Simulation summary

| Crystal | Space group | System | Theory | Remark | Result |
|---|---|---|---|---|---|
| MoW$_3$Te$_8$ | - | two-dimensional crystal | rSCAN | doubtful: it includes the strain energy of another functional's geometry | ΔE$_f$ -0.17 eV per atom |
| GaAlAsSb | P3m1 | Sn substituting for Ga, 1 in 9 | PBEsol | doubtful: it includes the strain energy of another functional's geometry | ΔE$_{sub}$ 0.62 eV |